Si7C (space group Pmm2) by vdW-DF2 => volume 18.4 Å³ per atom